First-principles data

- Ti6Nb2CN [Fm-3m]: RPA@r2SCAN mixing energy relative to Ti$_3$NbN and Ti$_3$NbC in the Pm$\bar{3}$m structure -4.73 meV/atom